Calculated properties

crystal  symmetry  case  theory  remark  result
gas-phase dissociation ZnMe(OAc) → Zn(OAc) + CH3  -  -  PBE0-D3(BJ)//ωB97X-D3(BJ)  not checked against measurements  D_0 3.04 eV
diamond cubic Si  Fd-3m  Mn on Si's site, in its lowest form at each charge  DD-r2SCAN  -  ΔV_rel (q = -1, E_F = E_V) 4.8 Å³; relaxation volume (charge state -1, electron reservoir at the CBM) 7.5 Å³; lower bound over defect orientations of the formation energy change per unit tensile biaxial strain in the (001) plane, charge -1, Fermi level at VBM -119 meV/%; maximum dE_f/dε over defect orientations for biaxial tensile strain in the (001) plane, q = -1, E_F at the VBM 4 meV/%; dE_f/dε for uniaxial stress ∥ [110] (ε > 0 in tension, q = -1, E_F = E_VBM, min. over orientations) -56 meV/%; upper limit over orientations of the formation energy vs. tensile strain slope, uniaxial stress along [110], charge -1, Fermi energy at the valence band edge 2 meV/%
zinc-blende SiGe  F-43m  vacancy of Ge, an ordered alloy, net spin 0 μB at charge 0 and 1 μB at charge -1  DD-r2SCAN + one-dimensional multiphonon theory with HSE06 coupling  the same atoms are lower as another defect; the spin is unsure; from an extrapolated curve; such values missed their lab check badly, and real capture can be far faster  direct multiphonon electron capture cross-section at 300 K, charge state 0 1.3e-19 cm²
reaction Al(C2H5)3* → Al(C2H5)2* + C2H5* on Al/Ni-terminated NiAl(110) precovered with 1.8 (Cp) per nm²  -  1.64 nm² cell  RPBE//rev-vdW-DF2  only an estimate, as no saddle converged; the clean surface's cell may differ in width  ΔE_TS relative to the clean surface (gas-phase reference for both) 0.15 eV
neutral Mo atom interacting with a neutral Rh atom in vacuum  -  lowest electronic state found, spin-unrestricted  scalar-relativistic r2SCAN  -  difference between the numbers of majority- and minority-spin electrons at 0.3 Å 1; difference between the numbers of majority- and minority-spin electrons at 0.35 Å 3; difference between the numbers of majority- and minority-spin electrons at 0.4 Å 1; difference between the numbers of majority- and minority-spin electrons at 0.5 Å 3; difference between the numbers of majority- and minority-spin electrons at 0.6 Å 5; difference between the numbers of majority- and minority-spin electrons at 0.8 Å 3
non-crystalline In–Ga–Zn oxide with [In]:[Ga]:[Zn] = 2:1:1  -  O atom (bonded to 2 In and 2 Ga; to 2 In and 1 Ga without the defect; 2.19 Å from the defect) at an O vacancy holding two H (charge +2; as one H on metal and a hydroxyl; the missing O was bonded to 2 Ga and 1 Zn; nearest metals Ga at 1.8 Å, Ga at 1.9 Å, Zn at 2.1 Å, Ga at 2.5 Å and Ga at 3.7 Å)  r2SCAN meta-GGA  not checked against measurements; a learned potential made the glass; without the cell's charged background, about 0.2 eV higher per unit of positive charge; with the core hole its sign may differ  O 1s binding energy shift without final-state effects, relative to the O average in the defect-free film 0.79 eV; initial-state O 1s core-level binding energy shift relative to the same atom in the defect-free structure 1.11 eV
SrTiO3/SrHfO3 superlattice (perovskite structure, (111) orientation)  -  2 and 2 cation planes in turn, stress-free, space group Pc  GGA-PBEsol  not checked against measurements  lowest optical phonon frequency ω(Γ) for the 40-atom cell with no LO-TO correction 65 1/cm; max. optical phonon freq. at Γ (40-atom cell, no NAC) 838 1/cm
uncovered (111) face of palladium  -  surface Pd atom (bonded to 9 Pd, and to Cl and Mo of the adsorbate; 0.1 Å above the adsorbate-free surface's top heavy atom) beside the adsorbed product of the step MoO2Cl2 → MoO2Cl* + Cl*, coverage 0.95 per nm²  r2SCAN on r2SCAN+rVV10 geometries  the product may have lower forms  atoms-in-molecules (AIM) charge on Pd in the ground state -0.04 e; atoms-in-molecules (AIM) charge on Pd with the core vacancy present and its charge counted 0.17 e
amorphous-phase In2O3  -  O atom (bonded to 4 In; to 3 In without the defect; 2.50 Å from the defect) at interstitial H (charge -1; as H on metal; nearest metals In at 1.8 Å, In at 2.0 Å, In at 2.8 Å, In at 3.2 Å and In at 3.3 Å)  r2SCAN meta-GGA  not checked against measurements; a learned potential made the glass; usually not the lowest form at this charge; without the cell's charged background, about 0.2 eV higher per unit of positive charge; with the core hole its sign may differ  O 1s binding energy shift without final-state effects, relative to the O average in the defect-free film 0.00 eV; initial-state O 1s core-level binding energy shift relative to the same atom in the defect-free structure 0.06 eV
bare Ru(0001)  -  reaction [C4H4S]* + Ru(tmm)(CO)3 → [C4H4S]Ru(tmm)(CO)2* + CO (Ru(tmm)(CO)3 = tricarbonyl(trimethylenemethane)ruthenium) at a full inhibitor layer of thiophene (bound by thiophene → C4H4S*; 2.5 per nm²), 1.57 nm² cell  rev-vdW-DF2//r2SCAN+rVV10  not checked against measurements  energy of the adsorbed products relative to the separated reactants -1.35 eV
borophosphosilicate glass with three B and two P to 14 Si (modelled as Si28B6P4O75)  -  reaction P=O + H2O → P(OH)-OH of one molecule with one P=O bond, at one 1.45 Å bond picked as typical, with the attacked P bonded to O at 1.45, O at 1.56, O at 1.57 and O at 1.61 Å, and the double bond's O to 1 P  transition-state theory on r2SCAN+rVV10  not checked against measurements; the glass is a bond-switching model; no tunnelling or back reaction  log10 of the attempt frequency in s⁻¹ at 900 °C, including the zero-point energy factor 13.0
cyclo[CCHCHCHCH]* → CHCHCHCHC* on Ni(111)  -  -  RPBE//rev-vdW-DF2  not checked against measurements  energy of reaction with all species adsorbed separately -0.17 eV
amorphous Ga-Zn mixed oxide with a molar Ga-to-Zn ratio of 5:1  -  Ga atom (neighbours O at 1.83, 1.92 and 1.96 Å; H at 2.19 Å; nearest metal Ga at 2.87 Å; 1.34 Å from the defect) with the most spin in its sphere at an O vacancy holding one H (charge 0; as H on metal; the missing O was bonded to 3 Ga; nearest metals Ga at 1.3 Å, Ga at 1.7 Å, Ga at 2.8 Å, Ga at 3.3 Å and Ga at 3.5 Å)  HSE06 on r2SCAN geometries  not checked against measurements; a learned potential made the glass; this method's Ga and In couplings were 30 to 70% too small in two measured radicals; the isotropic part lacks core polarization; this form is never the stable one in HSE06  ⁶⁹Ga Fermi-contact hyperfine constant 1761 MHz; ⁶⁹Ga hyperfine tensor eigenvalue closest to zero 1708 MHz; intermediate-magnitude principal value of the ⁶⁹Ga hyperfine tensor 1713 MHz; principal ⁶⁹Ga hyperfine coupling constant of largest magnitude 1862 MHz
non-crystalline In–Ga–Zn oxide with [In]:[Ga]:[Zn] = 1:3:2  -  Ga atom (bonded to 5 O; 3.14 Å from the defect) at interstitial H (charge +1; as a hydroxyl; nearest metals Zn at 2.4 Å, In at 2.5 Å, In at 2.8 Å, Ga at 2.9 Å and Zn at 2.9 Å)  LAK on r2SCAN geometries  such values missed their lab check; a learned potential made the glass; the sign means little, as η is near 1  ⁷¹Ga quadrupole coupling constant (C_Q) -19.4 MHz
Pca2_1 ZrO2 (110) slab in vacuum (8 cation layers)  -  polar axis c, with 5 H2O taken up on each face per 37 Å² cell  r2SCAN+rVV10  not checked against measurements  average bond distance in metal layer 1 counting inward from the surface (mean of top and bottom) 2.145 Å; average bond distance in metal layer 2 counting inward from the surface (mean of top and bottom) 2.137 Å; average bond distance in metal layer 3 counting inward from the surface (mean of top and bottom) 2.146 Å; average bond distance in metal layer 4 counting inward from the surface (mean of top and bottom) 2.144 Å
neutral P atom interacting with a neutral Zn atom in vacuum  -  lowest electronic state found, relative to the separate atoms  scalar-relativistic CCSD(T)  not checked against measurements  V(r = 0.5 Å) 877.0 eV; V(r = 0.6 Å) 505.6 eV; V(r = 0.7 Å) 284.2 eV; V(r = 0.8 Å) 164.2 eV; V(r = 0.9 Å) 99.71 eV; V(r = 1 Å) 63.44 eV
gas-phase reaction RuCl → Ru + Cl  -  -  PBE0-D3(BJ)  not checked against measurements; spin-orbit coupling is treated only roughly  bond dissociation enthalpy at 298 K 346.4 kJ/mol; reaction entropy change at 298 K, 1 bar 101 J/(mol K)
one V atom on an ideal, vacancy-free InSe ML membrane (freestanding)  -  -  HSE06+rVV10 on r2SCAN+rVV10 geometries  the same calculation in r2SCAN+rVV10 missed its lab check  E_bind at the most favourable binding site, free-atom reference, positive when bound 2.60 eV
polar Pca2₁ phase of HfO2 with 12.5 cat.% Gd and 12.5 cat.% Nb  -  stress-free, one quasi-random Hf24Gd4Nb4O64 cell, single domain, axis 1 the long one and 3 along the polarization as counted from fluorite  DFT-LDA  not checked against measurements  C44 87 GPa; C55 90 GPa; C66 131 GPa
third intermediate in the aqueous cleavage of the Si-N bond of SiF3-NHSi(OH)3 (a cluster model of silicon nitride) by HF with H3O⁺  -  3 further explicit waters, etchant at 1 mol/L, its parts already together, associative path; at this point: adduct  B3LYP-D4/C-PCM  -  Si(central)–N(leaving) bond length 1.969 Å; interatomic distance between Si and O in the new bond 1.882 Å; angle between the newly bound group and the leaving group at the reaction center 86 deg
rock-salt MgO with 4 Be for Mg in 16 formula units  -  one quasi-random cell, (111) film at -1% biaxial strain, space group P1, pseudocubic axes a ≤ b ≤ c, single domain at 0 K and fixed strain  DFT-LDA  not checked against measurements; for one orientation of the dopants; r2SCAN+rVV10 misses the rise in permittivity seen in real (Be,Mg)O films  secant permittivity along the film normal between ±1 MV/cm 9.05; P(1 MV/cm) − P(0) along the film normal 0.71 μC/cm2; stored energy density U (E = 1 MV/cm, out of plane) 0.36 J/cm³
tetragonal P42/nmc ZrO2 with Y substituting 12.5% of the cation sites and charge-compensating vacancies on 3.12% of the O sites  -  stress-free, one quasi-random Zr28Y4O62 cell  r2SCAN meta-GGA  the same calculation in r2SCAN+rVV10 missed its lab check; a more distorted form of the stress-free polar phase is lower  energy relative to the polar o-phase (Pca2_1) -43.6 meV per formula unit
In4AsP3  P-43m  C interstitial defect, an ordered alloy  r2SCAN+rVV10  -  Q_Bader(C), q = +2 -1.50 e; Q_Bader(C), q = +1 -1.59 e; Q_Bader(C), q = 0 -1.57 e
non-crystalline In–Ga–Zn oxide with [In]:[Ga]:[Zn] = 2:2:1  -  Zn atom (bonded to 4 O at 1.91 to 2.09 Å), defect-free, quenched sample 3  LAK on r2SCAN geometries  such values missed their lab check; a learned potential made the glass  C_Q(⁶⁷Zn) 28.9 MHz